According to r2SCAN+D4, orthorhombic BiSbSe3 [Pnma] has a net spin moment of 0.00 Bohr magnetons per atom. At the GGA-PBE level, LaPd2In [P63/mmc, hexagonal] shows a net spin moment of 0.00 Bohr magnetons per atom.